Computed values

## WMoS4 (Pm), +2.25% biaxial strain in the (001) plane
DFT (r2SCAN) results
harmonic average of the effective mass of holes over crystal directions: 0.558 m_0

## Sb4SeTe5, freestanding sheet
DFT (PBE) results
cell parameter a: 4.267 Å
length of lattice vector b: 7.395 Å
mean nearest-neighbour distance: 3.023 Å
thickness d from the bottommost to the topmost atom: 7.412 Å
distance from selenium to the closest atom in its first coordination shell: 3.056 Å
maximum first-shell Se–neighbour separation r_max: 3.116 Å

## Mo4S7Se (Cm), +1.6% biaxial strain in the (100) plane, other dimensions held
DFT-LDA results
theoretical minimum direct energy gap: 1.162 eV

## PbSnO2 (R3m, No. 160)
HSE06@PBE results
theoretical E_g: 1.72 eV

## B2 SiRu, (001) biaxial strain, ε = -1.6%
PET-OMat-S (machine-learned potential) results
elastic strain energy: 11.54 meV/atom
half-trace of the in-plane stress tensor (compression negative): -9.274 GPa

## YFe2 (P6_3/mmc, No. 194), (0001) biaxial strain, ε = +1.5%
DFT (PBEsol) results
cell parameter a: 5.136 Å
c lattice constant: 8.119 Å
calculated density: 7.184 g cm⁻³
mean nearest-neighbour distance: 2.645 Å
distance from yttrium to the closest atom in its first coordination shell: 2.938 Å
maximum first-shell Y–neighbour separation r_max: 3.124 Å

## TlCu2TaS4 (Ama2, No. 40)
DFT (PBEsol) results
theoretical minimum direct energy gap: 1.619 eV

## KAgSnF6 (F-43m)
PBE0@PBE results
theoretical E_g: 4.51 eV

## CdHg2Te3 (C222)
DFT-LDA results
formation energy from the elements: -0.21 eV per atom

## β-Ge3N4, (0001) biaxial strain, ε = +1%
BLYP results
conduction-band effective mass: 0.21 m_0

## ZrTi2PtSi4 (Pm, No. 6), -1.5% biaxial (001) strain at constant perpendicular cell length
DFT (PBEsol) results
mean nearest-neighbour distance: 2.450 Å
distance from platinum to the closest atom in its first coordination shell: 2.442 Å
maximum first-shell Pt–neighbour separation r_max: 2.800 Å

## Pb2TiRuO6 (Pmm2, No. 25), (001) biaxial strain, ε = -1.6%
hybrid DFT (HSE06) results
net spin moment: 0.20 μB per atom